Computed values

## NbMn4In (F-43m, #216), neutral vacancy on the indium sublattice (V(In)), 24-atom host supercell
DFT-r2SCAN results
average outward breathing displacement of the defect's nearest neighbours: 0.002 Å
maximum atomic displacement in the host lattice: 0.047 Å

## ordered SrYCuSe0.5S0.5Te2 (Amm2, #38)
rSCAN results
remark: doubtful: it includes the strain energy of another functional's geometry
enthalpy of mixing ΔH_mix from the Cmcm end members SrYCuSeTe2 and SrYCuSTe2: 0.544 meV per atom

## LaIr2GeP (P4/nmm, #129), neutral phosphorus antisite on the iridium site (P(Ir)) (4-fold site), relative to the pure elements, supercell of 30 atoms
DFT-r2SCAN results
ΔEf: 1.21 eV

## LiMgInO3 (Imm2, #44)
DFT-PBEsol results
static dielectric constant: 15.8

## PdPb2 (I4/mcm, #140)
DFT-HSE06 results
near-Fermi-level density of states (DOS, window half-width ≈ 0.2 eV): 0.435 states/eV per atom

## AuGaSe2 (I-42m, #121), (101) facet, 10.3 Å slab
HISS results
conduction band minimum below the vacuum level: 3.91 eV

## SnGe2Se2Te (Cmc2_1, #36), (010) facet, 9.1 Å slab
DFT (LDA) results
conduction band minimum below the vacuum level: 4.05 eV

## ScVAu4 (P4/mmm, #123), neutral vacancy on the scandium sublattice (v(Sc)), 24-atom host supercell
DFT-r2SCAN results
near-Fermi-level density of states (DOS, window half-width ≈ 0.4 eV): 0.481 states/eV per atom
near-EF spin polarization: 18.08 %
total magnetization of the cell: 8.793 μB
largest single-site spin moment (m_max): 2.224 μB

## MgYNi2Si2 (P-3m1), (10-10) surface, 10.5 Å film
DFT-HSE06 results
computed band gap: 0.00 eV

## Mg4YPt5 (P4/mmm), neutral Pt-on-Mg antisite (10-fold site), 40-atom cell, from the pure elements
PET-OMAD-S (machine-learned potential) results
ΔEf: 1.24 eV

## BaMg2InGa (I4mm, #107), neutral carbon interstitial defect (C(i)), relative to the pure elements, supercell of 25 atoms
SevenNet-0 (machine-learned potential) results
ΔEf: 1.81 eV

## Fr2CoF6 (Fm-3m, #225), cesium dopant on a francium site (Cs(Fr)), dopant: Cs, 12.5%
DFT-r2SCAN results
total magnetization of the cell: 20 μB
largest single-site spin moment (m_max): 3.445 μB